DFT results

an O vacancy holding one H in amorphous In-Si-Zn oxide (In:Si:Zn = 3:1:2), mean over sites | HSE06 (relaxed in HSE06) (remark: a learned potential made the glass; not checked against measurements) | reaction energy per H of filling the vacancy from H2 gas (negative if favourable) (charge 0 when empty and +1 when filled, Fermi level at the conduction band minimum) -0.19 eV | reaction energy per H of filling the vacancy from H2 gas (negative if favourable) (charge +2 when empty and +1 when filled, Fermi level at the conduction band minimum) -0.53 eV
monoclinic hafnium(IV) oxide, Ba_Hf–V_O center, charge -3, spin 1/2, on the O site with 3 Hf at a mean 2.08 Å, about C1 symmetry, nucleus: O with 4 Hf at 2.11 to 2.41 Å, 2.41 Å from the atom with the most spin | HSE06 | isotropic ¹⁷O hyperfine coupling a -7.36 MHz | axial ¹⁷O hyperfine coupling b (A∥ = a + 2b) -1.16 MHz | quadrupole coupling eQVzz/h of ¹⁷O -0.74 MHz | field-gradient asymmetry η 0.44 | net spin on the atom (in its Voronoi cell) 0.011 electrons | net s spin on the atom (in its PAW sphere) 0.001 electrons
wurtzite GaN in P63mc, As on N's site next to B on Ga's site, net spin 0 μB at charge +2 and 1 μB at charge +1 | HSE06 | transition level above valence band (+2/+1) 0.50 eV | transition level below conduction band (+2/+1) 2.71 eV
rutile germanium(IV) oxide in P4₂/mnm, Pt_Ge, charge +1, spin 1/2, about D2h symmetry, nucleus: O with 1 Pt at 1.91 Å and 2 Ge at 1.92 Å, 1.91 Å from the atom with the most spin, mean of 2 alike | DD-PBE0 on HSE06 geometries | isotropic ¹⁷O hyperfine coupling a -15.2 MHz | axial ¹⁷O hyperfine coupling b (A∥ = a + 2b) -26.4 MHz | net spin on the atom (in its Voronoi cell) 0.152 electrons
quartz (silicon(IV) oxide) in P3₂21, C_Si–Zr_Si center, charge +1, spin 1/2, about C1 symmetry, nucleus: Si with 4 O at 1.60 to 1.63 Å, 3.4 Å from the atom with the most spin | PBEsol on HSE06 geometries | net spin on the atom (in its Voronoi cell) 0.000 electrons
amorphous 3:2:1 indium-gallium-zinc oxide, O atom (bonded to 1 In and 2 Ga; 2.50 Å from the defect) at an O vacancy holding one H (charge +1; as H on metal; the missing O was bonded to 1 In, 1 Ga and 1 Zn; nearest metals Ga at 1.8 Å, Zn at 1.9 Å, In at 2.3 Å, Ga at 3.2 Å and Ga at 3.5 Å) | r2SCAN (remark: not checked against measurements; a learned potential made the glass; without the cell's charged background, about 0.2 eV higher per unit of positive charge; with the core hole its sign may differ) | initial-state O 1s binding-energy shift (relative to its element's mean in the defect-free film) 0.20 eV | initial-state O 1s binding-energy shift (relative to the same atom without the defect) 0.00 eV
gas-phase abstraction Ru(acac)3 + OH → Ru(CH3C(O)CHC(CH2)O)(acac)2 + H2O, acac: acetylacetonate | ωB97M-V//ωB97X-D3(BJ) (remark: this method missed its lab check on activation energies) | activation enthalpy at 298 K (from separated reactants, triplet path) -12.2 kJ/mol
molybdenum (Mo) in Im3̄m, periodically ordered alloy containing 1 Pt_Mo per 16 Mo lattice sites, neutral Mo₁₅Pt supercell, space group Pm-3m, uniaxial tension along [100], transverse stresses relaxed | PBEsol | true tensile stress (at 11.1% tensile strain) 20.9 GPa | true tensile stress (at 12.5% tensile strain) 20.5 GPa | true tensile stress (at 15% tensile strain) 18.7 GPa
HfN in Fm-3m, I migration by the interstitial mechanism, at rest I takes a site of N and pushes that atom out, under 1 bar each of HI and H2, as if the solution stayed dilute and no compound formed | r²SCAN + harmonic transition-state theory (remark: not checked against measurements; the lowest interstitial has a host atom off its site, which may take a high barrier to reach; the small cell strains the interstitial, raising its energy; the small cell strains the saddle, raising its energy; a lower path may have been missed; reaching this path from the most stable site may cost more) | log10 of the permeability in atoms/(m s) (100 °C) -224.1 | log10 of the permeability in atoms/(m s) (400 °C) -116.7 | log10 of the permeability in atoms/(m s) (800 °C) -66.7
bare Co(0001) surface, Ta atom (in Cl4Ta; bonded to 4 Cl, and to 2 Co of the surface) of the adsorbed product of the step TaCl5 → TaCl4* + Cl*, adsorption density 1.19 nm⁻² | r²SCAN ΔSCF on r²SCAN+rVV10 geometries (remark: not checked against measurements; the product may have lower forms; about the mean of a spin-split line; less sure for a transition metal in a compound) | core-level Ta 4f7/2 binding-energy shift (relative to Ta bonded to 5 Cl in gaseous TaCl5, after adding the adsorbate-free surface's work function) -4.84 eV | initial-state part of the Ta 4f7/2 shift (relative to Ta bonded to 5 Cl in gaseous TaCl5, after adding the adsorbate-free surface's work function) -1.48 eV | final-state (screening) part of the Ta 4f7/2 shift (relative to Ta bonded to 5 Cl in gaseous TaCl5, after adding the adsorbate-free surface's work function) -3.36 eV
CHNH* → CNH* + H* on η2-CuAl(001) (Al/Cu-terminated, axis convention b < c < a) | rev-vdW-DF2 | C-H distance in the transition state (breaking bond) 1.79 Å | magnitude of the transition state's imaginary frequency (rigid slab) 647 cm-1 | net Bader charge on the adsorbate in the transition state -1.85 e | zero-point correction to the forward barrier -0.18 eV
Ir–F bond scission in IrF* to give Ir* and F* on B-modified Ir(111) (23.3 B adatoms per nm²), surface cell area 1.03 nm² | rev-vdW-DF2 (remark: this method missed its lab check on clean surfaces' barriers; the surface itself rearranges; the search may have missed a lower arrangement of the layer) | activation barrier from the adsorbed reactant 0.92 eV | reverse activation barrier from the separately adsorbed products 1.96 eV | energy of the transition state less that on the clean surface, both relative to the gas -1.72 eV
phosphorus segregated at the Cu(111)∥Al-terminated wz-AlN(0001) coincidence interface, most stable site, solute coverage 1 atom per 0.72 nm², 13:9 coincidence cell, 13.9° rotation, AlN strained -2.2% and -2.2% | r2SCAN (remark: an idealized interface, with no sites tried inside the AlN) | shortest P-Cu distance from the solute 2.48 Å | shortest P-Al distance from the solute 2.48 Å | Bader charge of the P solute -0.98 e | Voronoi volume of the P solute 12.4 Å³
bare Ru(0001), band of the skeletal bend at C bonded to two C and O (mixed with the skeletal bend at CH bonded to two C and Ru; rock of CH3 bonded to C; the highest in wavenumber of 4 such; one mode per cell) at the reacting site after the step Cu(acac)2 → Cu(acac)* + acac*, 1.0 nm² cell | r²SCAN+rVV10 (remark: such values missed their lab check in r2SCAN+rVV10; the product may have lower forms) | harmonic wavenumber 602 cm-1 | harmonic wavenumber with D in place of H 539 cm-1
Ga-Zn-O in the amorphous phase (Ga:Zn at. ratio 1:2), O atom (neighbours Ga at 1.89 Å (which has 4 O), Zn at 2.00 Å (4 O), Zn at 2.04 Å (3 O), Zn at 2.11 Å (5 O); 2.8 Å from the defect) at an O vacancy (charge +2; the missing O was bonded to 1 Ga and 3 Zn; nearest metals Zn at 2.1 Å, Zn at 2.3 Å, Zn at 2.5 Å, Ga at 3.1 Å and Zn at 3.3 Å), broadening of 1 eV, energy axis shifted so the ZnO peak matches experiment | LAK with a full core hole on r²SCAN geometries (remark: such values missed their lab check; a learned potential made the glass; includes a lasting rearrangement of the glass) | onset of the O K-edge absorption (where the cross-section reaches 0.25 Mb) 531.86 eV | centroid of the O K-edge absorption (over 528 to 548 eV) 538.48 eV | peak energy of the O K-edge absorption (1st of 3 peaks) 533.5 eV | peak energy of the O K-edge absorption (2nd of 3 peaks) 535.8 eV | peak energy of the O K-edge absorption (3rd of 3 peaks) 542.1 eV
uncovered In₀.₅Ga₀.₅As (110) crystal face, etch step *InCl + HCl(g) → *InCl-Cl + H (on 1 As) (HCl splitting its H-Cl bond; once the site has reacted with 1 HCl), 1.46 nm² surface cell | r²SCAN+rVV10 (remark: the alloy is an ordered stand-in; the saddle covers only a later part of the step; charges from the smooth valence density) | Bader charge of the reacting In atom at the transition state 0.90 e | Bader charge of the reacting As atom at the transition state -0.69 e | Bader charge of the reacting Cl atom at the transition state -0.47 e | Bader charge of the reacting H atom at the transition state 0.28 e
Ir(CH₂CHCH₂)(ads) → Ir(CH₂CHCH)(ads) + H(ads) on Si-terminated IrSi(011), axes b < a < c, at an Si precoverage of 15.3 nm⁻², surface cell area 1.57 nm² | rev-vdW-DF2 (remark: this method puts whole depositions too far uphill; the surface itself rearranges; an adsorbed state may be short-lived; the layer is metastable) | reaction energy (each species adsorbed separately) 0.30 eV
the gas-phase ligand exchange RuO(CH3)2F2 + Al(CH3)3 → RuO(CH3)3F + Al(CH3)2F | PBE0-D3(BJ)//ωB97X-D3(BJ) (remark: not checked against measurements) | reaction enthalpy at 298 K -161.4 kJ/mol
In-Zn-O in the amorphous phase (In:Zn at. ratio 2:1), Zn atom (bonded to 4 O; 2.37 Å from the defect) at interstitial H (charge -1; as a hydroxyl; nearest metals Zn at 2.4 Å, In at 2.6 Å, In at 2.7 Å, Zn at 2.8 Å and In at 2.9 Å) | HSE06 on r²SCAN geometries (remark: such values missed their lab check; a learned potential made the glass; it may ionize in a larger cell; metals trap two of the electrons, and in HSE06 such forms are almost never as stable as charge +1; includes a lasting rearrangement of the glass) | quadrupole coupling C_Q of ⁶⁷Zn 19.2 MHz
germanium-I, Cd_Ge, at the measured lattice, charge 0, spin 1, about C3v symmetry, nucleus: Ge with 4 Ge at 2.45 Å, 6.12 Å from the atom with the most spin, mean of 6 alike | HSE06 (remark: probably depends on the cell's size; sensitive to the k-mesh; the isotropic part lacks core polarization) | principal ⁷³Ge hyperfine value (smallest in size) 0.43 MHz | principal ⁷³Ge hyperfine value (middle in size) 0.51 MHz | principal ⁷³Ge hyperfine value (largest in size) -1.36 MHz
transformation of HOCl plus Si(GeH₃)₄ into HCl plus Si(GeH₃)₃(OGeH₃) under aqueous conditions, 1 mol dm⁻³ in pure water, undissociated forms, no explicit solvent | PBE0-D3(BJ)/SMD//B3LYP-D4 (remark: checked against only a few measurements) | Gibbs energy of reaction at 25 °C -294.0 kJ/mol
diamond cubic elemental silicon in Fd3̄m, Au_Si–B_Si center, spin state with total moment 2 μB for defect charge 0 and 3 μB for defect charge -1 | r2SCAN (remark: the spin is unsure; the pair isn't bound at some charges; such values missed their lab check) | emission width at 0 K (electron capture at charge 0) 0.09 eV | emission width at 0 K (hole capture at charge -1) 0.05 eV
4H-carborundum, Mg_Si–Mg_Si center, both on k sites of Si, spin moment 2 μB in charge state -2 and 1 μB in charge state -3 | HSE06 (remark: the spin is unsure; the pair isn't bound at some charges; from an extrapolated curve; such barriers missed their lab check, and real ones can be far lower) | classical capture barrier from the configuration-coordinate curves (electron capture at charge -2) 0.99 eV
Ga-Zn-O in the amorphous phase (Ga:Zn at. ratio 5:1), Ga atom (with a share of the trapped electrons; neighbours O at 1.90, 1.93 and 2.05 Å; nearest metal Ga at 2.49 Å; 1.74 Å from the defect) at an O vacancy (charge 0; the missing O was bonded to 3 Ga; nearest metals Ga at 1.5 Å, Ga at 1.7 Å, Ga at 2.4 Å, Ga at 3.1 Å and Ga at 3.4 Å) | HSE06 ΔSCF on r²SCAN geometries (remark: not checked against measurements; a learned potential made the glass) | core-level Ga 2p binding-energy shift (relative to its element's mean in the defect-free film) -0.28 eV